Computed values

Within GGA-PBEsol, Ca1 Pb2 Te3 (Immm, No. 71) (+1% uniaxial strain along [010], other dimensions held) is found to have an orientationally averaged effective hole mass (harmonic average) of 0.150 mₑ, an energy difference ΔE with respect to the unstrained lattice of 1.050 meV per atom and a stress along the uniaxial loading direction (positive for tension) of 1.089 GPa.
Nb3C4 (Immm) (on the lattice of Nb3B4) was studied in r²SCAN, where its DOS near EF (about ±0.2 eV) equals 0.400 states/eV per atom.
Li4H16Sb3PC4O12 (P1, No. 1) was studied in GGA-PBEsol (remark: doubtful: it includes the strain energy of another functional's geometry), where its formation enthalpy equals -0.9 eV per atom.
C1 Se2 (R-3c, No. 167) was studied in DD-RSH-CAM, where its calculated energy band gap equals 3.9 eV.
Within LDA, Mn2CoGe (P4/mmm) (-1.5% biaxial strain in the (001) plane) is found to have a DOS near EF (about ±0.2 eV) of 0.878 states/eV per atom, an average Fermi velocity of 2.206 10⁵ m/s, a spin polarization near EF of -18.70 % and a largest local magnetic moment (spin contribution) of 2.434 μB.
N4 Rb2 Ti1 W1 (I-4, No. 82) (-1% biaxial strain in the (001) plane) was studied in r²SCAN, where its CBM effective mass equals 0.59 mₑ.
Within MS-B86bl, Pb3 S4 Zn1 (P4/mmm, No. 123) is found to have a calculated energy band gap of 0.5 eV.
Within GGA-PBEsol, Ca2 I6 Li1 Na1 (R3, No. 146) is found to have an orientationally averaged effective hole mass (harmonic average) of 0.734 mₑ.
Al3 Fe5 (Cmmm, No. 65) was studied in r²SCAN (remark: doubtful: it relaxed to a cell whose proportions differ from the given one's by over 8%), where its formation enthalpy equals -0.2 eV per atom.
Co1 Ni1 Sn2 Sr1 (P4/nmm, No. 129) (+1% biaxial strain in the (001) plane) was studied in TM, where its DOS near EF (about ±0.2 eV) equals 0.859 states/eV per atom.
Within r²SCAN, Mo1 Ni6 Ti8 W1 (I4/mmm, No. 139) is found to have a formation enthalpy of -0.3 eV per atom.
Within HSE, Al1 Nb3 Ni2 Ru6 (Immm, No. 71) is found to have a DOS near EF (about ±0.4 eV) of 0.715 states/eV per atom.
Pb2Cd3SeTe4 (Cm) was studied in GGA-PBEsol, where its CBM effective mass equals 0.60 mₑ.
Mo1 O2 (Pbcn, No. 60) was studied in OFR2 (remark: doubtful: it includes the strain energy of another functional's geometry), where its total energy with respect to the Pa-3 structure equals -211.5 meV per atom.
Within HSE, Co6HfTaTiSi6 (Fmm2) (at 5 GPa) is found to have a DOS near EF (about ±0.4 eV) of 0.304 states/eV per atom.
Li6 O6 U1 (R-3m, No. 166) (+3% biaxial strain in the (0001) plane) was studied in PBEsol+U+SOC, where its calculated energy band gap equals 2.8 eV.
Ca1 O8 Sr1 Y4 (Amm2, No. 38) was studied in LDA, where its calculated energy band gap equals 3.0 eV.
Within HSE12, C8H18N2Te4 (C2/m, No. 12) (+1.5% biaxial strain in the (100) plane, other dimensions held) is found to have a CBM effective mass of 1.20 mₑ.
La1 Ru1 Sn1 (P4/nmm, No. 129) was studied in MS0 (remark: doubtful: it includes the strain energy of another functional's geometry), where its formation enthalpy equals -0.6 eV per atom.
Within r²SCAN, Zr2ZnAl (Pmmm) is found to have a compression modulus of 107 GPa.
Ag2Mo2O7 (P-1) (-2% biaxial strain in the (100) plane) was studied in r²SCAN, where its CBM effective mass equals 2.62 mₑ.
Mg3 O8 Si2 Sn1 (C2/m, No. 12) (-2% biaxial strain in the (100) plane) was studied in evGW0@PBEsol, where its calculated energy band gap equals 3.9 eV.
Ag1 Au1 La1 (I4mm, No. 107) was studied in PBEsol+SOC, where its DOS near EF (about ±0.2 eV) equals 0.517 states/eV per atom.
Sc6RuSe2 (P-62m) (at 3 GPa) was studied in r²SCAN, where its relative change in volume ΔV/V0 equals -3.356 %.
Cu1 Fe2 Sc3 (P4/mmm, No. 123) was studied in r²SCAN, where its cell volume per atom equals 16 Å³ per atom.
As2 Cr1 Ru1 (Pmc2_1, No. 26) was studied in PBEsol+DMFT, where its calculated energy band gap equals 0.0 eV.
ZnAt2 (I-42d) was studied in GGA-PBEsol, where its softest optical mode frequency at q = 0 (negative if unstable) equals 29.62 cm^-1, its mean electronic dielectric constant ε∞ equals 5.828 and its orientationally averaged refractive index in the long-wavelength limit equals 2.414.
Nb2WCo4Ag (Pmmm) (+3% uniaxial strain along [100]) was studied in OFR2, where its DOS near EF (about ±0.2 eV) equals 0.896 states/eV per atom.
BaPbSn2O6 (Amm2) was studied in GGA-PBEsol (remark: without LO-TO splitting), where its highest phonon wavenumber at q = 0 (without LO–TO splitting) equals 722 cm^-1.
Within AM05, Ag1 F4 Sb1 (Pmn2_1, No. 31) is found to have a CBM effective mass of 0.60 mₑ.
Pt1 W3 (Pm-3n, No. 223) was studied in GGA-PBEsol, where its calculated energy band gap equals 0.0 eV.
Within GW (G₀W₀@PBE), Al1 Au1 Hf2 (I4/mmm, No. 139) is found to have a DOS near EF (about ±0.2 eV) of 0.882 states/eV per atom and an average Fermi velocity of 4.096 10⁵ m/s.